compound & symmetry & case & functional & remark & work function change relative to the clean surface [eV] \\
\hline
Ru & P63/mmc & solute Mn on the (0001) surface, unreconstructed, with the B step (close-packed, with a triangular microfacet), on the vicinal (01-19) surface with terraces 10.5 Å wide on average, between A and B steps in turn, one Mn per 8.1 Å of step, with Mn attached to the step as an adatom & PBEsol & converged only to about 0.04 eV & -0.08 \\
Cu & Fm$\bar{3}$m & adsorbed P* on the (100) facet, unreconstructed vicinal (9 $\bar{1}$ 1) surface, steps along [011], 11.4 Å terraces, one P per 7.6 Å of step, P at the step bonded to 2 step-foot, 2 terrace and 1 step-edge Cu & PBEsol & converged only to about 0.04 eV & 0.11 \\
Mo & Im$\bar{3}$m & Mg solute atom at the (110) surface, substitutional Mg on a top-layer Mo site at the step foot of unreconstructed vicinal (5 4 $\bar{1}$), 11.5 Å wide terraces, one Mg every 8.1 Å along the [1$\bar{1}$1] step direction & PBEsol & converged only to about 0.04 eV & 0.01 \\
W & Im$\bar{3}$m & Ag solute atom at the (110) surface, stepped (5 4 $\bar{1}$) surface without reconstruction, 11.6 Å terraces, step edges parallel to [1$\bar{1}$1] and decorated with Ag adatoms 8.2 Å apart & PBEsol & converged only to about 0.04 eV & -0.08 \\